DFT results

Task: estimate the r2SCAN result for Sn6CSi3 (R3m) (remark: doubtful: this method may have relaxed the cell to another structure than the given one).
Answer: DOS within ~0.2 eV of EF 0.243 states/eV per atom, second-order elastic constant C11 73.27 GPa, second-order elastic constant C33 32.22 GPa and second-order elastic constant C44 -8.87 GPa

Task: estimate the MS2 result for cubic Li₃Ga (Fm3̄m) (-3.6% biaxial strain in the (110) plane).
Answer: DOS within ~0.2 eV of EF 0.374 states/eV per atom, Fermi velocity averaged over the Fermi surface 8.359 10⁵ m/s, elastic strain energy 10.48 meV/atom and average in-plane normal stress (+ tensile, − compressive) -3.065 GPa

Q: What does LDA+SOC give for rhombohedral AuSn₂ (R3̄m) (+0.75% shear strain between [11-20] and [0001])?
A: The DOS within ~0.2 eV of EF is 0.505 states/eV per atom and the Fermi velocity averaged over the Fermi surface is 8.980 10⁵ m/s.

Q: What does r2SCAN give for NiAs-type IrSb (+3.6% uniaxial strain along [1-100])?
A: The DOS within ~0.2 eV of EF is 0.458 states/eV per atom, the Fermi velocity averaged over the Fermi surface is 7.779 10⁵ m/s, the elastic strain energy is 10.54 meV/atom and the uniaxial stress (+ tensile, − compressive) is 5.041 GPa.

Task: estimate the HSE06 result for Nb2V3Al (R-3m) (-1.2% biaxial strain in the (11-20) plane).
Answer: DOS within ~0.2 eV of EF 0.767 states/eV per atom, elastic strain energy 3.070 meV/atom and average in-plane normal stress (+ tensile, − compressive) -3.138 GPa

Q: What does HSE06 give for rhombohedral PdPtH₆ (R3̄) (+1.6% biaxial strain in the (10-10) plane, other dimensions held)?
A: The DOS within ~0.2 eV of EF is 0.106 states/eV per atom, the elastic strain energy is 1.026 meV/atom and the average in-plane normal stress (+ tensile, − compressive) is 1.133 GPa.

Q: What does rMS-RPBEl give for tetragonal Zn₃IrAu₂ (P4/mmm)?
A: The DOS within ~0.2 eV of EF is 0.250 states/eV per atom.

Q: What does LDA give for TiNi4Al5 (P4/mmm)?
A: The DOS within ~0.2 eV of EF is 0.487 states/eV per atom.

Q: What does vdW-DF-cx give for cubic LaYCu₄ (F4̄3m) (on the lattice of LaYRu4)?
A: The DOS within ~0.2 eV of EF is 1.040 states/eV per atom.

Task: estimate the TM result for rhombohedral Ge₂Si₂C (R3m) (+1.2% biaxial strain in the (0001) plane).
Answer: DOS within ~0.2 eV of EF 0.119 states/eV per atom

Q: What does PBEsol give for orthorhombic ordered Ta₀.₅Nb₁.₅Ni (Fmm2) (on the lattice of TaW3Ni2)?
A: The DOS within ~0.2 eV of EF is 1.092 states/eV per atom.

Q: What does PBEsol give for tetragonal TiPdRhGa (I4̄m2)?
A: The DOS within ~0.2 eV of EF is 0.509 states/eV per atom, the Fermi velocity averaged over the Fermi surface is 2.222 10⁵ m/s, the shear modulus (VRH average) is 68.88 GPa, the Young's modulus E in the Hill approximation is 185.4 GPa, the second-order elastic constant C11 is 243.7 GPa and the second-order elastic constant C12 is 189.6 GPa.

Q: What does HSE06 give for hexagonal Nb₂P₃ (P6̄m2)?
A: The DOS within ~0.2 eV of EF is 0.523 states/eV per atom.

Task: estimate the WC result for TiNbVW (F-43m) (+0.75% biaxial strain in the (001) plane).
Answer: DOS within ~0.2 eV of EF 1.699 states/eV per atom and Fermi velocity averaged over the Fermi surface 3.762 10⁵ m/s

Q: What does LDA give for trigonal ordered Ba₀.₅Ca₀.₅AuAg (P3̄m1) (at 8 GPa)?
A: The DOS within ~0.2 eV of EF is 0.309 states/eV per atom.

Q: What does rSCAN give for trigonal ordered Zr₀.₅Hf₀.₅S₁.₅Te₀.₅ (P3m1) (-1% biaxial strain in the (0001) plane)?
A: The DOS within ~0.2 eV of EF is 0.236 states/eV per atom.